Simulation summary

[HISS] (10-10)-oriented hexagonal SrRuGe3 surface in P6_3/mmc, no. 194, 10.6 Å film (remark: doubtful: it includes the strain energy of another functional's geometry): γ_surf = 1.34 J/m^2
[DFT-PBEsol] rhombohedral Ti2Cr2CN3 in R-3m, no. 166: compression modulus = 281 GPa
[DFT-r2SCAN] CuSbSe in Pnma, (010) surface, 10.2 Å film: γ_surf = 0.41 J/m^2
[rev-vdW-DF2] Hf2ZrTiSe8 in C2/m, sheet, 3 layers (remark: doubtful: the gap is so narrow that the bands may be crossed or inverted): calculated minimum vertical band gap = 0.092 eV
[optB88-vdW] Ba2SrMgSi2 in Pmc21 (remark: doubtful: it includes the strain energy of another functional's geometry): formation energy referenced to the Pnma phases of BaSrSi and BaMgSi = 16.82 meV per atom
[HISS] (10-10)-oriented rhombohedral AgCuNiSn surface in R-3m, no. 166, 6.3 Å film (remark: doubtful: it includes the strain energy of another functional's geometry): γ_surf = 1.31 J/m^2
[DFT-r2SCAN] Sc7Cl12 in R-3: average DOS within approximately ±0.4 eV of the Fermi level = 0.725 states/eV per atom
[DFT-PBEsol] (11-20)-oriented rhombohedral K5AuP2 surface in R-3m, no. 166, 13.9 Å film: VBM depth below vacuum = 2.39 eV
[HISS] (010)-oriented orthorhombic HgZn3STe3 surface in Amm2, no. 38, 17.0 Å film: VBM depth below vacuum = 5.97 eV
[r2SCAN+rVV10] (001)-oriented monoclinic Y3Te2S2 surface in C2/m, no. 12, 7.2 Å film: γ_surf = 0.55 J/m^2
[HISS] (110)-oriented tetragonal W3RuIr2 surface in P4/mmm, no. 123, 7.8 Å film: calculated VBM–CBM gap = 0.00 eV
[r2SCAN+SOC] triclinic BaCu8P4 in P-1, no. 2, Zn atom occupying a Cu lattice site (ZnCu) (11-fold site), 1 in 16: average DOS within approximately ±0.4 eV of the Fermi level = 0.264 states/eV per atom
[DFT-PBEsol] monoclinic Cs2CaCd2S4 in C2/m, no. 12, neutral Cd vacancy (VCd), 36-atom cell (remark: doubtful: it relaxed to a cell whose proportions differ from the given one's by over 8%): total spin magnetic moment of the cell = 1.347 μ_B, maximum spin magnetic moment on a single atom = 0.410 μ_B
[rev-vdW-DF2] hexagonal YAuSi in P6_3/mmc, no. 194, neutral Y vacancy (VY), 24-atom cell: average DOS within approximately ±0.4 eV of the Fermi level = 0.518 states/eV per atom
[DFT-PBEsol] tetragonal TiCuAl in I4mm, no. 107, Zn atom occupying a Cu lattice site (ZnCu), 1 in 9: ΔE_sub = 0.10 eV
[DFT-HSE06] orthorhombic Pt2NiCu9 in Cmmm, no. 65, neutral interstitial B (B_i), 24-atom cell: average DOS within approximately ±0.4 eV of the Fermi level = 0.190 states/eV per atom
[WC] (11-20)-oriented trigonal MgZn2P2 surface in P-3m1, no. 164, 3.9 Å film: calculated VBM–CBM gap = 1.42 eV
[DFT-HSE06] hexagonal Ba2Ga3Si in P-6m2, no. 187, neutral Ga vacancy (VGa) (site 1 of 3), 24-atom cell: average DOS within approximately ±0.4 eV of the Fermi level = 0.442 states/eV per atom
[PBEsol+DMFT] orthorhombic Fe3Co2NiGe3 in Amm2, no. 38: maximum PM-phase persistent d-shell moment = 2.039 μ_B, maximum equal-time d-shell moment = 2.409 μ_B
[WC] monoclinic VSn4Se10 in C2/m, no. 12, freestanding sheet, 1 layer: E_vac − EF = 5.61 eV
[DFT-r2SCAN] monoclinic Pb3S2Se in P2_1/m, no. 11: electron band mass = 0.17 mₑ
[DFT-PBEsol] tetragonal Ba5Ga in P4/mmm, no. 123 (remark: without LO-TO splitting): highest Γ-point phonon frequency = 99 1/cm
[DFT-PBEsol] (100)-oriented tetragonal Sr2CuWO6 surface in I4/m, no. 87, 10.7 Å film: γ_surf = 0.99 J/m^2
[HLE16] orthorhombic B8P6SbAs in Amm2, no. 38: ε∞ (isotropic average) = 8.944, static refractive index n(0) averaged over directions = 2.991